DFT results

Formula & Symmetry & System & Functional & Result \\
\hline
NaBa8Cu3(AsO4)7(SO4) & Pm & - & r2SCAN+U & volume 17 Å3/atom \\
Pd2Cu(0001) surface & P6_3/mmc, no. 194 & slab: large & r2SCAN meta-GGA & r²SCAN ΔE_ads(F) 0.66 eV \\